First-principles data

At the N12-SX level, C$_5$Si$_4$Ti (P3m1) shows a calculated band gap E$_g$ of 1.65 eV.
At the DFT-HSE06 level, Cu$_2$S$_2$Se$_2$SnZn (Fmm2) (superlattice, 1/1 stacking) shows a calculated band gap E$_g$ of 0.84 eV.
At the DFT-PBEsol level, BaLaCuS3 (Cmcm) shows a calculated band gap E$_g$ of 1.21 eV.
According to HSEsol+SOC, TaRh$_2$ intermetallic (Cmmm) (under biaxial strain of -1.6% in the (001) plane) has a calculated band gap E$_g$ of 0.00 eV.
According to DFT (LDA), Ca$_2$F$_2$Se (Fmmm) has a calculated band gap E$_g$ of 2.54 eV.
At the LAK level, TiGaAl intermetallic (P4/nmm) shows a calculated band gap E$_g$ of 0.00 eV.
According to GW (G0W0 from r²SCAN), B$_3$InN$_4$ (Cm) (under biaxial strain of +0.5% in the (001) plane) has a calculated band gap E$_g$ of 1.79 eV.
At the HISS level, TaWMo$_2$S$_8$ (tantalum tungsten molybdenum sulfide) (P3m1) (under biaxial strain of +0.5% in the (0001) plane) shows a calculated band gap E$_g$ of 0.00 eV.
According to DFT (LDA), GeSi7 (Cmm2) (remark: doubtful: the gap is so narrow that the bands may be crossed or inverted) has a calculated band gap E$_g$ of 0.08 eV.
According to DFT-HSE06, TiNbMoAl intermetallic (P4mm) ([001], [110] shear strain component = +5.4%) has a calculated band gap E$_g$ of 0.00 eV.
At the HSEsol level, InN (indium nitride) (F$\bar{4}$3m) shows a calculated band gap E$_g$ of 0.41 eV. When InN (F-43m) is measured, the band gap is 0.61 eV (zincblende, direct).
At the DFT-HSE06 level, LN-type O$_3$SnZn (uniaxial strain ∥ [1$\bar{1}$00]: +1.5%) shows a calculated band gap E$_g$ of 3.07 eV. Experiment gives unstrained O3SnZn (R3c) a band gap of 3.4 eV.
According to DFT-HSE06, Cd5MgSe4Te2 (P3m1) has a calculated band gap E$_g$ of 1.06 eV.
According to DFT-HSE06, ordered Hg$_{0.5}$Zn$_{0.5}$Se (Cm) (at a pressure of 4 GPa) has a calculated band gap E$_g$ of 1.09 eV.
At the DFT-HSE06 level, Hg3Zn2S5 (Imm2) shows a calculated band gap E$_g$ of 1.26 eV.
At the TASK level, ordered MgSe$_{0.8}$Te$_{0.2}$ (R3m) shows a calculated band gap E$_g$ of 3.69 eV.